DFT results

With rev-vdW-DF2, we obtain for EtOH adsorbed on bare TiN(100) (adsorbed as the whole molecule, 0.86 per square nanometre) (remark: the same calculation in r2SCAN+rVV10 missed its lab check) an adsorption energy, defined as E(adsorbate/surface) − E(surface) − E(free adsorbate) of -0.78 eV.
Calculations on SiMe2(NMe2)2 adsorbed on amorphous InGaZnO4 with 6.9 OH per nm² (adsorbed as the whole molecule, 0.86 per square nanometre) with HSE06-D3//r²SCAN+rVV10 (remark: not checked against measurements; one small patch, and a learned potential made the glass; the surface is metastable, as it has a lower form; a bond of the surface opens) yield an adsorption energy, defined as E(adsorbate/surface) − E(surface) − E(free adsorbate) of -1.36 eV.